Simulation summary

[r2SCAN] BAs (F4̄3m), under (001)[100] shear, all other stress components relaxed (remark: on a k-mesh that may miss the band edges): calculated energy gap E_g at a shearing strain of 17.5% = 0.00 eV, calculated energy gap E_g at a shearing strain of 21% = 0.00 eV, calculated energy gap E_g at a shearing strain of 24.5% = 0.00 eV, calculated energy gap E_g at a shearing strain of 28% = 0.00 eV, calculated energy gap E_g at a shearing strain of 31.5% = 0.00 eV, calculated energy gap E_g at a shearing strain of 35% = 0.00 eV
[HSE06 on r2SCAN geometries] GeTe (R3m), polar rhombohedral phase, uniaxial tensile stress along [21̄1̄0], lateral stresses relaxed (remark: past the first instability in r2SCAN; on a coarse k-mesh that may miss the band edges): E_g at σ_max(r2SCAN) = 0.00 eV